compound, space group, case, functional, remark, result
cubic TiCo, "Pm-3m, No. 221", -, PBEsol, -, "near-Fermi-level density of states (DOS, window half-width ≈ 0.2 eV) 1.181 states/eV per atom; average Fermi velocity 3.217 10⁵ m/s; spin polarization near the Fermi level 7.10 %; largest on-site spin moment 0.693 Bohr magnetons; magnetocrystalline anisotropy per atom (positive favours an easy axis over an easy plane) 0.000 meV atom⁻¹; magnetocrystalline anisotropy energy density (positive for an easy axis) 0.000 MJ/m³"
tetragonal Ni3Pt4Cu, "P4/mmm, No. 123", "+3% strain along the [001] axis, no transverse cell relaxation", PBEsol, -, magnetization M 0.4 Bohr magnetons per atom
cubic La3Ag3Sb4, "I-43d, No. 220", -, r²SCAN, -, m_e* 0.30 m0
Ta2Mn4FeIr, Pm, -, LDA, not the ground state, "near-Fermi-level density of states (DOS, window half-width ≈ 0.2 eV) 1.170 states/eV per atom; spin polarization near the Fermi level -8.46 %; largest on-site spin moment 1.265 Bohr magnetons"
CoNi5S8, F-43m, "+2.4% uniaxial strain along [110], other dimensions held", PET-MAD-S 1.6 (machine-learned potential), -, E_strain 5.175 meV atom⁻¹; tension-positive uniaxial stress 4.601 GPa
cubic RhPdIn2, "Fm-3m, No. 225", -, r²SCAN, -, "near-Fermi-level density of states (DOS, window half-width ≈ 0.2 eV) 0.490 states/eV per atom; average Fermi velocity 7.090 10⁵ m/s; Voigt–Reuss–Hill shear modulus 29.70 GPa; isotropic Young's modulus in the Voigt–Reuss–Hill (VRH) scheme 83.64 GPa; relative energy E_rel vs. the P4/mmm (form 1) polymorph 4.41 meV atom⁻¹; Hill-averaged Poisson ratio 0.408"
rhombohedral B2PAs, "R3m, No. 160", (10-10)-plane biaxial strain: -2.4%, HSE06, -, theoretical minimum vertical band gap 3.543 eV; direction-averaged hole mass m_h (harmonic mean) 0.248 m0
monoclinic HfSe3, "P21/m, No. 11", "+1.5% strain along the [010] axis, no transverse cell relaxation", rev-vdW-DF2, -, E_strain 1.861 meV atom⁻¹; tension-positive uniaxial stress 1.850 GPa
orthorhombic MgHg2Pb2Te5, "Imm2, No. 44", -, AM05, -, direction-averaged hole mass m_h (harmonic mean) 0.598 m0
orthorhombic TaMo6, "Fmmm, No. 69", -, EAM (force field), without LO-TO splitting, highest-frequency Γ mode without LO–TO splitting 281 cm^-1
rhombohedral W3Ru2, "R-3m, No. 166", -, MACE-MPA-0 (machine-learned potential), -, lowest zone-centre optic mode frequency (negative when imaginary) -25.26 cm^-1
Mn2B2Si, Cmmm, -, PBEsol, -, "near-Fermi-level density of states (DOS, window half-width ≈ 0.2 eV) 0.527 states/eV per atom"
Mo4Ag, I4/m, -, BEEF-vdW, -, "near-Fermi-level density of states (DOS, window half-width ≈ 0.2 eV) 1.015 states/eV per atom"
orthorhombic WRuIr2O8, "Cmm2, No. 35", -, LDA, -, mean atomic volume 10 A^3/atom
monoclinic Cd8SeS3Te4, "C2, No. 5", -, LAK, -, m_e* 0.13 m0
CuCNS, P63mc, -0.8% uniaxial strain along [1-100], PBEsol, -, direction-averaged hole mass m_h (harmonic mean) 0.718 m0; E_strain 0.147 meV atom⁻¹; tension-positive uniaxial stress -0.300 GPa
Cd2GeSiP4, I-4, -, SCAN+rVV10, doubtful: it includes the strain energy of another functional's geometry, heat of formation -0.2 eV per atom
Ni5AlSe2, I4/mmm, +0.75% biaxial strain in the (001) plane, r²SCAN+D3(BJ), -, optical reflectivity at a wavelength of 589 nm 57.74 %; n at 589 nm 2.753; imaginary refractive index (589 nm) 3.461; n at 193 nm 1.682; imaginary refractive index (193 nm) 1.544
Zr3O5, C2/c, -, WC, doubtful: it includes the strain energy of another functional's geometry, heat of formation -3.2 eV per atom
tetragonal Sb2CrO2S3, "I4/mmm, No. 139", ↑↓↑↓ spin stacking of (101) planes, HISS, -, "near-Fermi-level density of states (DOS, window half-width ≈ 0.4 eV) 0.282 states/eV per atom; largest on-site spin moment 2.915 Bohr magnetons"
tetragonal RhCo6Pt, "P4/mmm, No. 123", (100)-plane biaxial strain: -1.5%, PBEsol, -, mean atomic volume 11 A^3/atom
Sc3RuIr2Ga3, P-62m, -, SevenNet-l3i5 (machine-learned potential), -, C44 24.12 GPa; Hill-averaged Poisson ratio 0.412; longitudinal wave velocity of the polycrystalline aggregate 4.351 km/s; polycrystalline transverse sound velocity 1.680 km/s; θ_D from the mean sound velocity 222.3 K
Ca2ScPd4Ge3, P-4m2, -, MACE-MPA-0 (machine-learned potential), without LO-TO splitting, highest-frequency Γ mode without LO–TO splitting 206 cm^-1
tetragonal Pb3Cd2S5, "I4/mmm, No. 139", (100)-plane biaxial strain: +1.5%, PET-OMat-S (machine-learned potential), -, mean atomic volume 25 A^3/atom
SrYAgSe3, Cmcm, -, PET-OMAD-S (machine-learned potential), -, heat of formation -1.5 eV per atom
monoclinic KLiCdS2, "C2/m, No. 12", -, SevenNet-0 (machine-learned potential), -, bulk modulus B_0 27 GPa
Hf2RuNiBi2, I-42d, -, r²SCAN, -, heat of formation -0.4 eV per atom
tetragonal Pd3Ag2, "P4/mmm, No. 123", (001)-plane biaxial strain: +2%, HSE06, -, theoretical band gap E_g 0.0 eV
HfZrTaS6, -, "nanosheet, +1.2% in-plane biaxial strain", AM05, doubtful, work function 5.3 eV
trigonal ScAlSi2, "P-3m1, No. 164", -, HISS, -, mean atomic volume 18 A^3/atom
trigonal B6NP4As, "P3m1, No. 156", -, HSE06, -, theoretical minimum vertical band gap 1.102 eV
rhombohedral Sc5SeP4, "R-3m, No. 166", -, MACE-MPA-0 (machine-learned potential), -, mean atomic volume 19 A^3/atom